First-principles data

[r2SCAN meta-GGA] SiC (P63mc, No. 186), Si-site Cu at the Si-core 90° partial (Shockley type, basal plane), 4H polytype, Burgers vector 1/3⟨1-100⟩, line along ⟨11-20⟩, glide plane (0001), core structure: glide set, with the double-period reconstruction, one defect per 12.3 Å of line: nearest-neighbor distance of Cu at the dislocation core, charge state 0 = 1.9 angstrom, Loewdin partial charge of the copper atom at the dislocation core, for overall defect charge 0 = 0.98 e, Hirshfeld μ(Cu), core site, charge state 0 = 0.28 μ_B, separation between the most favourable binding site and the centre of the dislocation core in charge state 0 = 0.6 angstrom, excess Voronoi volume, in the undecorated dislocation core, of the lowest-energy site for defect charge 0 = 11.0 %